| formula | space group | theory | volume [Å³ per atom] |
|---|---|---|---|
| Ag2GeO3 | P212121 | GGA-PBEsol | 14.0 |
| Cd5SeS4 | I-4m2 | r2SCAN+rVV10 | 25.7 |
| Lu4Ni2PbGe4 | No. 12 | r²SCAN | 19.1 |
| GaAlSe3 | No. 9 | r2SCAN+rVV10 | 24.6 |